{"formula": "BeCN2", "sg": "Cm, #8", "xc": "r2SCAN+rVV10 and r2SCAN", "Froehlich coupling parameter of the electron polaron": 1.18, "electron polaron binding energy Ep [meV]": 142, "polaron-renormalized electron effective mass [m₀]": 1.4, "dimensionless Fröhlich hole–phonon coupling constant": 1.33, "binding energy of the hole polaron [meV]": 152, "m* (hole polaron) [m₀]": 1.5}
{"formula": "Sr2GeS4", "sg": "Ama2, #40", "xc": "r2SCAN+rVV10 and r2SCAN", "Froehlich coupling parameter of the electron polaron": 2.05, "electron polaron binding energy Ep [meV]": 58, "polaron-renormalized electron effective mass [m₀]": 0.83, "dimensionless Fröhlich hole–phonon coupling constant": 3.53, "binding energy of the hole polaron [meV]": 102, "m* (hole polaron) [m₀]": 3.9}
{"formula": "Ca2GeP2", "sg": "Cmc21, #36", "xc": "r²SCAN", "Froehlich coupling parameter of the electron polaron": 0.530, "electron polaron binding energy Ep [meV]": 17, "polaron-renormalized electron effective mass [m₀]": 0.35, "dimensionless Fröhlich hole–phonon coupling constant": 0.450, "binding energy of the hole polaron [meV]": 15, "m* (hole polaron) [m₀]": 0.30}
{"formula": "BaSc2F8", "sg": "C2", "xc": "r²SCAN", "Froehlich coupling parameter of the electron polaron": 20.2, "dimensionless Fröhlich hole–phonon coupling constant": 18.7, "mean energy of the longitudinal polar phonons [meV]": 47}